DFT results

According to r²SCAN with HSE06 band edges, substitutional fluorine on the carbon site in 3C-silicon carbide (F-43m, no. 216) (in the growth that favours it most) (remark: further charges may be stable) has a formation energy in the +3 charge state with the Fermi level at the valence band maximum of 0.48 eV, a formation energy in the +2 charge state with the Fermi level at the valence band maximum of 1.64 eV, a formation energy in the +1 charge state with the Fermi level at the valence band maximum of 3.27 eV and a formation energy in the 0 charge state with the Fermi level at the valence band maximum of 5.46 eV.